* CsCl-type CsBr (Pm-3m): GW (G₀W₀@PBE) calculated E_g 6.7 eV; vs measured: band gap 7.3 eV (CsCl type, mostly low-temperature values)
* rhombohedral MoRe3S4Te4 (R3m, no. 160), Br_S defect (next to 3 Re), substituted fraction x = 1/8: r²SCAN substitution energy 1.7 eV
* (100)-oriented orthorhombic MgNiF4 surface (Cmmm, no. 65), film thickness 13.2 Å: PBE net spin moment 0.3 μB per atom
* FePt2Ni4 (R-3m), (11-20) surface, 4.0 Å film: EAM (force field) specific surface energy 2.5 J/m^2
* (0001)-oriented alpha-quartz GeO2 surface (P3221, no. 154), film thickness 9.5 Å: PBEsol specific surface energy 0.7 J/m^2
* (001)-oriented tetragonal Ag4WO4 surface (I4/mmm, no. 139), film thickness 4.8 Å: revTPSS ionization potential (IP) 5.2 eV
* ilmenite (TiFeO3), Co_Fe defect, substituted fraction x = 1/8: PBEsol substitution energy 0.5 eV
* trigonal Al2NP (P3m1, no. 156), C_N defect (site 1 of 3), substituted fraction x = 1/9: LDA substitution energy 3.1 eV
* Co3Ni (P4/mmm): MACE-MPA-0 (machine-learned potential) average volume per atom 11 A^3/atom
* In2PSb (P3m1), neutral Sb-on-In antisite (next to 1 P and 3 Sb), 36-atom cell, from the pure elements: r²SCAN (remark: doubtful) defect formation enthalpy ΔH_f 1.7 eV
* cubic KRbAu2 (Fm-3m, no. 225), V_Rb^{0} defect, 32-atom host supercell: PBE calculated HOMO-LUMO gap 0.000 eV
* cubic CsK (Pm-3m, no. 221): r²SCAN ρ 1.456 g/cm³, average nearest-neighbor distance 5.031 angstrom, mean interatomic distance between cesium and its 8 nearest neighbouring atoms 5.031 angstrom, mean interatomic distance between potassium and its 8 nearest neighbouring atoms 5.031 angstrom
* Zr2TiNbN4 (C2/m), (010) surface, 4.7 Å film: PBEsol (remark: doubtful: it includes the strain energy of another functional's geometry) specific surface energy 3.0 J/m^2
* cubic V3Si, Mo_V defect, substituted fraction x = 1/24: PET-MAD-S 1.6 (machine-learned potential) substitution energy 0.0 eV
* hexagonal NbWS2Se2 (P-6m2, no. 187), S_Se^{0} defect, 24-atom host supercell: PBE+D3(BJ) electronic DOS in a window of about ±0.4 eV centered on the Fermi energy 0.386 states/eV per atom
* (11-20)-oriented monoclinic Ga2Al3As5 surface (Cm, no. 8), film thickness 6.0 Å: r²SCAN average nearest-neighbor distance 2.437 angstrom, slab thickness between the outermost nuclei 4.472 angstrom, minimum distance between any two atoms 2.418 angstrom